L12 Fe₃Ga, -2% biaxial strain in the (001) plane by vdW-DF2 -> lowest zone-center optical phonon frequency (negative if imaginary) 153.9 cm^-1
TaMoIr₂ in Cmmm by r2SCAN-L -> formation energy -0.4 eV/atom